Computed values

Sr3H2(BH4)2F2 (space group P-1), site: Sr1; PBEsol ΔSCF; ΔE_Stokes(Ce³⁺): 0.47 eV
Ca2AlF7 (space group #12); PBEsol ΔSCF; ΔE_Stokes(Ce³⁺): 0.58 eV
β-strontium dibromide; PBEsol ΔSCF; ΔE_Stokes(Ce³⁺): 0.13 eV
Na2CaP4O12 (space group P4/nbm); PBEsol ΔSCF; ΔE_Stokes(Ce³⁺): 0.09 eV